DFT results

[HSE06+D3(BJ)] tantalum tin sulfide TaSn2S6 (space group C2/m), two-dimensional (2D) nanosheet, layer number N = 1 (remark: doubtful): electron work function = 5.53 eV
[vdW-DF2] Ca-Mg-In compound CaMgIn (space group P-62m), (10-10) surface plane, thickness t = 20.7 Å: electron work function = 2.58 eV
[DFT (LDA)] iridium rhodium zinc silicide IrRhZn4Si2 (space group P-6m2), (11-20) surface plane, thickness t = 4.0 Å: electron work function = 4.69 eV
[hybrid DFT (HSE06)] Ta-Nb compound TaNb8 (space group I4/mmm), (100) surface plane, thickness t = 19.6 Å: electron work function = 3.52 eV